## Sn₃ZrSSe₇ (P1, No. 1), point defect Cl_Se (site 1 of 7), 1 of 14 replaced
rVV10 results
remark: doubtful
total spin magnetic moment of the cell: 0.253 μ_B
largest on-site spin moment: 0.026 μ_B

## NbWSi3C5 (P3m1)
HSEsol results
electronic density of states near the Fermi level (within about 0.4 eV): 0.226 states/eV per atom

## Ni₄Co₃Fe₂ (C2/m, No. 12)
HISS results
electronic density of states near the Fermi level (within about 0.2 eV): 0.249 states/eV per atom
near-EF spin polarization: -26.06 %
largest on-site spin moment: 3.375 μ_B

## OsHfAs (P31m, No. 157)
PBEsol results
electronic density of states near the Fermi level (within about 0.4 eV): 0.456 states/eV per atom